CoNi3Ge2 [P4mm], +2.4% equibiaxial strain in (001) / LAK / DOS near E_F (about ±0.2 eV): 0.737 states/eV per atom / strain energy: 10.30 meV atom⁻¹ / average of the two in-plane principal stresses (tension taken as positive): 5.378 GPa
Ni2PdCuSn4 [P-3m1] / DFT-PBEsol / DOS near E_F (about ±0.2 eV): 0.487 states/eV per atom / Voigt–Reuss–Hill shear modulus: 46.59 GPa / isotropic Young's modulus in the Voigt–Reuss–Hill (VRH) scheme: 123.5 GPa / elastic stiffness c11: 160.3 GPa / elastic stiffness c12: 97.23 GPa / elastic stiffness c13: 93.05 GPa